Calculated properties

r2SCAN run on YbZrOs4 (space group P-3m1) finished: density = 16.62 g/cm³, energy above competing phases = 5 meV/atom, cohesive energy = 7.02 eV/atom, states at Fermi level = 1.23 per eV per atom
r2SCAN+rVV10 run on K2RuS2 (space group Immm) finished: formation energy = -0.82 eV per atom
PBE run on LuRuB4 (space group P-62m, No. 189) finished: net magnetic moment = 0.00 μB per atom
r2SCAN run on MnNiGa3 (space group P3m1, No. 156) finished: shear modulus = 54 GPa, Young's modulus = 139 GPa
HSE06 run on Li2CuN (space group Cmcm, No. 63) finished: theoretical least direct gap = 1.13 eV
r2SCAN run on Pm2Nb3O10 (space group I4/mmm, No. 139) (remark: 4f levels left out) finished: theoretical band gap = 0.00 eV
r2SCAN+rVV10 run on NaBiMn2O6 (space group R3) finished: volume = 11.6 Å³ per atom
r2SCAN run on Na2AuAs (space group P4_1, No. 76) finished: theoretical band gap = 1.19 eV